First-principles data

* silicon doped with 3×10¹⁶ cm⁻³ gallium and strained by +0.6%: VASP (PBEsol) (remark: the next with an even envelope) splitting to the next level 30.0 meV
* AcRhSb (11-22) surface [P-6m2, no. 187]: r2SCAN meta-GGA surface energy 0.89 J/m2
* Pb3BiF9 [Pm-3m, no. 221]: r2SCAN meta-GGA density 8.19 g/cm³, energy above competing phases 44 meV/atom, cohesive energy 3.98 eV/atom
* CaBiO2Cl (0001) surface [R-3m, no. 166]: r²SCAN+rVV10 semilocal ionisation energy 8.87 eV, semilocal electron affinity 6.44 eV
* NiPtBe2 [Fm-3m, no. 225]: DFT (PBE) energy of formation -0.64 eV/atom
* LaWN3 (010) surface [Pna2_1, no. 33]: r²SCAN+rVV10 surface energy 1.70 J/m2
* AlWN3 [Cc]: r2SCAN meta-GGA volume 16.0 Å³/atom
* SiC: 4H-SiC with 2 N and 1 Si added, structure be3692: our DFT code (PBEsol) energy from the start -0.72 eV